First-principles data

V3Mn2Fe (space group P-3m1), temperature: 300, mass of: V, mass: 100.0
functional: Boltzmann equation in r2SCAN, with V's mass set to 100
remark: without scattering by electrons or spins; metallic, and in good metals electrons carry most of the heat; the lattice part leaves out scattering by electrons, so may be too high
r2SCAN Boltzmann-transport lattice thermal conductivity κ_lat at 300 K, averaged over x, y and z, with the mass of one element artificially changed: 57.28 W/mK
largest principal value of the r2SCAN BTE lattice thermal conductivity tensor at 300 K with the mass of one element artificially altered: 57.82 W/mK
r2SCAN BTE phonon thermal conductivity κph in the direction of poorest heat conduction at 300 K, with one element assigned a different mass: 57.01 W/mK
ratio of maximum to minimum directional lattice thermal conductivity at 300 K from the Boltzmann transport equation with r2SCAN and an altered atomic mass for one element: 1.01
mean phonon thermal conductivity of the isotopically pure crystal at 300 K from the Boltzmann transport equation in r2SCAN, with the mass of one element altered: 58.62 W/mK
r2SCAN phonon thermal conductivity in the a direction at 300 K from Boltzmann transport theory with one element's mass artificially altered: 57.01 W/mK